{"formula": "gas-phase dissociation MnMe(CO)⁻ → Mn(CO)⁻ + CH3", "xc": "ωB97M-V//ωB97X-D3(BJ)", "remark": "not checked against measurements; spin-contaminated", "energy change on dissociation at 0 K [eV]": 2.54}
{"formula": "lone aluminum adatom at an A step on Al(111) whose edge has germanium in every second site", "xc": "transition-state theory on RPBE with r²SCAN+rVV10's prefactor", "remark": "the same calculation in r2SCAN+rVV10 missed its lab check on barriers; the adatom is metastable, as it's lower once it enters or rearranges the surface; the added element's arrangement is assumed; the prefactor is assumed, and may be tenfold off; only a scale, as the barrier is under 3 kT", "exchange-mediated step-descent rate per path, 250 °C [s⁻¹]": 1.9e+11, "exchange-mediated step-descent rate per path, 400 °C [s⁻¹]": 3.5e+11}